Computed values

Al4AuPd in P4/mmm, #123 | LDA (remark: doubtful: it includes the strain energy of another functional's geometry) | formation energy -0.58 eV/atom
Sr2Ag2In in C2/c | r2SCAN+D4 (remark: doubtful: it includes the strain energy of another functional's geometry) | formation energy -0.37 eV/atom
AgCd2Cu3S4Si2Te4 in C2, #5 | PBEsol | formation energy -0.28 eV/atom
AlFeLa2O6 in I4/m, #87 | PBEsol (remark: not the ground state) | formation energy -2.89 eV/atom
AlBInP3 in P3m1, #156 | rMS-RPBEl (remark: doubtful: it includes the strain energy of another functional's geometry) | formation energy -0.09 eV/atom
NbSn2 in Fddd, #70 | r2SCAN | formation energy -0.12 eV/atom
MgZn2InGaO6 in Pm | r2SCAN+D4 | formation energy -2.03 eV/atom
Pb3Sn2Se2Te3 in C2/m | SevenNet-0 (machine-learned potential) | formation energy -0.44 eV/atom
C3GeSi3Sn in Amm2, #38 | LDA (remark: doubtful: it includes the strain energy of another functional's geometry) | formation energy 0.27 eV/atom
In4S2Se3 in C2/m, #12 | HSE06 | formation energy -0.55 eV/atom
Ga3RhSr in I4mm, #107 | rev-vdW-DF2 (remark: doubtful: it includes the strain energy of another functional's geometry) | formation energy -0.54 eV/atom
Ir8Mo in I4/mmm, #139 | SG4 (remark: doubtful: it includes the strain energy of another functional's geometry) | formation energy -0.15 eV/atom
AsAuSn in C2, #5 | optB88-vdW | formation energy -0.02 eV/atom
Laves phase Cu3Mg2Si | r2SCAN | formation energy -0.25 eV/atom
Y8Co3IrPd2 in Pm | r2SCAN | formation energy -0.39 eV/atom
O4SiZn2-V in Imma, #74 | HSE06 (remark: doubtful: it includes the strain energy of another functional's geometry) | formation energy -2.06 eV/atom [measured: O4SiZn2 (R-3): formation enthalpy -1636.7 kJ/mol (298 K)]
Sc5GeSe5 in C2/m | PET-OMat-S (machine-learned potential) | formation energy -1.56 eV/atom
Cr2TaW in Fm-3m, #225 | MACE-MPA-0 (machine-learned potential) | formation energy -0.02 eV/atom
La2MgY in C2/m, #12 | PBEsol (remark: doubtful: it relaxed to a cell whose proportions differ from the given one's by over 8%) | formation energy -0.03 eV/atom
Mn2Pd3 in I4/mmm | PBEsol (remark: not the ground state) | formation energy -0.10 eV/atom
FeRuPd2Ni4B4 in Amm2 | SevenNet-l3i5 (machine-learned potential) | formation energy -0.16 eV/atom
S3SeSnZr in Cm, #8 | rev-vdW-DF2 | formation energy -1.00 eV/atom
Co2NiPt6 in Fmmm, #69 | r2SCAN | formation energy -0.15 eV/atom
ordered K2Na0.75Li0.25P in Imm2, #44 | LDA (remark: doubtful: it includes the strain energy of another functional's geometry) | formation energy -0.40 eV/atom